Simulation summary

BiRb (Pmma)
functional: r2SCAN, for the best-conducting or the mean polarisation
remark: above a zero of ε1 at 0.59 eV that is too damped to count
first plasmon energy Ep (best-conducting or mean polarisation): 9.03 eV

NiYSi2 (Cmcm)
functional: r2SCAN, for the best-conducting or the mean polarisation
remark: above a zero of ε1 at 1.82 eV that is too damped to count
first plasmon energy Ep (best-conducting or mean polarisation): 16.98 eV

ZnNi2Y (Fm-3m)
functional: r2SCAN, for the best-conducting or the mean polarisation
first plasmon energy Ep (best-conducting or mean polarisation): 14.06 eV

Zr2MgCF4 (R-3m)
functional: r2SCAN+rVV10, for the best-conducting or the mean polarisation
first plasmon energy Ep (best-conducting or mean polarisation): 2.58 eV

CaB5As (P4mm)
functional: r2SCAN, for the best-conducting or the mean polarisation
first plasmon energy Ep (best-conducting or mean polarisation): 16.66 eV

Rh4Hf3 (R-3)
functional: r2SCAN, for the best-conducting or the mean polarisation
remark: above a zero of ε1 at 1.22 eV that is too damped to count
first plasmon energy Ep (best-conducting or mean polarisation): 11.75 eV

Hf4N5 (I4/m)
functional: r2SCAN, for the best-conducting or the mean polarisation
first plasmon energy Ep (best-conducting or mean polarisation): 1.58 eV

YSeS (P4/nmm)
functional: r2SCAN, for the best-conducting or the mean polarisation
first plasmon energy Ep (best-conducting or mean polarisation): 2.54 eV